Computed values

Compound  Case  Theory  Remark  Transition-state energy relative to the separated reactants [eV]  Activation barrier from the adsorbed state [eV]
methyl-terminated amorphous SiO<sub>2</sub> with residual OH (2.8 Si-CH<sub>3</sub> and 1.4 OH per nm²), a model of SiOCH  reaction O-[C3H9Si]* + Ru(EtCp)(NC4H4) → O-Ru(NC4H4)* + [C3H9Si]EtCp (Ru(EtCp)(NC4H4) = (ethylcyclopentadienyl)(pyrrolyl)ruthenium) at a full inhibitor layer of (dimethylamino)trimethylsilane (bound by SiMe3(NMe2) + H* → SiC3H9* + C2H7N; 0.7 per nm²), lateral cell area: 1.45 nm²  HSE06-D3(BJ)//r2SCAN+rVV10  not checked against measurements; a higher saddle may lie on the way; from a constrained structure, not a true saddle; one patch of a glass that a learned potential made; the slab may have a lower form  4.06  4.81